Computed values

| Crystal | Space group | Method | Formation energy from the elements [eV per atom] |
|---|---|---|---|
| EuAuP | P6$_{3}$/mmc, #194 | DFT (r2SCAN) | -1.07 |